The band of the symmetric C-H stretch of CH3 bonded to O (one mode per cell) at the reacting site after the step O-H* + SiMe3(OMe) → O-SiMe2(OMe)* + CH4 on a-SiO$_2$ with 4.1 surface OH sites per nm² (A$_{cell}$ = 1.5 nm²) was studied in r2SCAN+rVV10 (remark: one small patch, and a learned potential made the glass; the product may have lower forms), where its mean length of the stretching bonds equals 1.093 Å and its Cartesian force constant between the bond's two atoms (along the bond) equals 30.0 eV/Å².